At the r2SCAN meta-GGA level, the Zr2InC MAX phase(10-10) surface (11.5 Å film) shows a work function of 3.5 eV.
At the DFT (PBE) level, the TaNb2C3(10-10) surface [P-3m1, No. 164] (5.4 Å film) shows a work function of 4.1 eV.
According to DFT (PBEsol), the Co2AlSi2(10-10) surface [P-3m1, No. 164] (10.2 Å film) has a work function of 4.8 eV.
According to DFT (PBEsol), the Hf2CSi(100) surface [Imm2, No. 44] (7.7 Å film) has a work function of 3.9 eV.
According to DFT (PBE), a slab model of the (110) surface of V2CB (about 8 Å thick ({100} on the underlying cubic axes), with Cr for the outermost V) has a work function of 4.8 eV.
At the DFT (PBEsol) level, the rhombohedral Bi(11-20) surface [R-3m, No. 166] (4.5 Å film) shows a work function of 4.1 eV. Measurements on Bi (R-3m) find a work function of 4.25 eV (photoelectric).
According to r2SCAN meta-GGA, the (10-10) surface of dhcp Al [P63/mmc] (9.9 Å film) has a work function of 4.1 eV. In the lab, Al (Fm-3m) shows a work function of 4.41 eV.
At the DFT (PBE) level, Sn substituting for Sb (next to 1 Se and 5 Te) in a sheet of Bi2Sb2SeTe5 (1 in 4) (remark: doubtful) shows a work function of 4.7 eV.
At the PW91 level, a slab model of the (0001) surface of Mg3Sn (about 13 Å thick, with In for the outermost Mg) shows a work function of 3.9 eV.
At the DFT (PBEsol) level, the ZrTi2N2O(110) surface [I4mm, No. 107] (4.4 Å film) shows a work function of 2.6 eV.
At the PBE+D3(BJ) level, the CuO(101) surface [P4_2/mmc, No. 131] (7.7 Å film) shows a work function of 5.4 eV. Measurements on CuO (tenorite, C2/c) find a work function of 5.3 eV.
At the r2SCAN meta-GGA level, a slab model of the (11-20) surface of SrAlGe (about 11 Å thick (on the ordered crystal's own axes), with Cu for the outermost Al) shows a work function of 3.3 eV.